Calculations on Y3Co2Ga4 [C2/m] with r²SCAN yield a volume of 19.5 Å3/atom.
Calculations on In1 Rh4 Sc2 Zn1 [P4/mmm] with r²SCAN yield a volume of 15.6 Å3/atom.